Computed values

| crystal | case | theory | Nb–Se nearest-neighbour bond length for charge +1 [Å] | off-centre displacement of the Nb atom at charge +1 [Å] | Nb–Se nearest-neighbour bond length for charge 0 [Å] | off-centre displacement of the Nb atom at charge 0 [Å] |
|---|---|---|---|---|---|---|
| zinc-blende ZnSe | Nb_{Zn} | DFT-r2SCAN | 2.56 | 0.06 | 2.57 | 0.18 |